{"formula": "ordered La2Zn0.5Cd0.5As4", "sg": "I-42m, No. 121", "xc": "DFT-PBEsol", "remark": "doubtful: the cell and its end members may not have kept one structure", "enthalpy of mixing ΔH_mix from the P-4m2 end members La2ZnAs4 and La2CdAs4 [meV atom⁻¹]": 9.021}